Compound & Symmetry & Case & Functional & Result \\
\hline
SrPtAuZn & R3m & on the lattice of SrPtCuZn & GGA-PBEsol & lowest q = 0 optical phonon frequency ν_opt (minus sign if imaginary) 77.96 cm^-1 \\
A15 Cr3Ge & - & -4.5% biaxial strain in the (111) plane, other dimensions held & HSE06 & lowest q = 0 optical phonon frequency ν_opt (minus sign if imaginary) 184.5 cm^-1 \\
RbAgS & P4/nmm & - & GGA-PBEsol & lowest q = 0 optical phonon frequency ν_opt (minus sign if imaginary) 56.29 cm^-1 \\
Ir5Ru3 & P4/mmm & - & HSE06 & lowest q = 0 optical phonon frequency ν_opt (minus sign if imaginary) 79.40 cm^-1 \\
N & P63/mmc & +3% uniaxial strain along [11-20] & r²SCAN+D3(BJ) & lowest q = 0 optical phonon frequency ν_opt (minus sign if imaginary) -57.18 cm^-1 \\
Cd5HgO6 & C2/m & - & SevenNet-l3i5 (machine-learned potential) & lowest q = 0 optical phonon frequency ν_opt (minus sign if imaginary) 78.88 cm^-1 \\
B20 RuGe & - & -1% uniaxial strain along [111] & r²SCAN & lowest q = 0 optical phonon frequency ν_opt (minus sign if imaginary) 117.5 cm^-1 \\
CdSbP & C2 & - & PET-MAD-S 1.6 (machine-learned potential) & lowest q = 0 optical phonon frequency ν_opt (minus sign if imaginary) 47.83 cm^-1; direction-averaged lattice contribution to the thermal conductivity at 300 K 2.675 W/mK; average lattice thermal conductivity of the isotopically pure crystal at 300 K 2.696 W/mK \\